First-principles data

Task: estimate the r2SCAN result for Ba2PdCuSn4 (Amm2).
Answer: energy of formation -0.63 eV/atom

Task: estimate the r2SCAN result for AgMgF3 (R-3).
Answer: nearest neighbours (Mg–F) 1.97 Å and nearest neighbours (Ag–F) 2.39 Å

Task: estimate the r2SCAN result for PdTi<sub>2</sub>W (P4/mmm, tetragonal).
Answer: reflectance (450 nm) 55 %, reflectance (550 nm) 63 %, reflectance (633 nm) 63 % and reflectance (650 nm) 64 %

Q: What does r2SCAN give for Ta4VW5 (P4/mmm)?
A: The electrons per atom (filled shells, Ta 5d) is 4.0, the band centre from the Fermi level (filled shells, Ta 5d) is -2.16 eV, the electrons per atom (filled shells, V 3d) is 3.9, the band centre from the Fermi level (filled shells, V 3d) is -1.48 eV, the electrons per atom (filled shells, W 5d) is 5.0 and the band centre from the Fermi level (filled shells, W 5d) is -2.05 eV.